## MgSe (P42/mnm), +1.6% biaxial strain in the (100) plane, other dimensions held
r2SCAN results
lowest zone-center optical phonon frequency (negative if imaginary): 34.07 cm-1
ε∞ (isotropic average): 4.069
zero-frequency electronic refractive index (directional average): 2.017
lab value: unstrained MgSe (phase not stated): refractive index 2.42 (at 589 nm); unstrained MgSe (rock-salt, Fm-3m): electronic permittivity 5.95

## intermetallic TiNbNi2Zn2 (No. 164), external pressure of 20 GPa
PBEsol results
lowest zone-center optical phonon frequency (negative if imaginary): 109.3 cm-1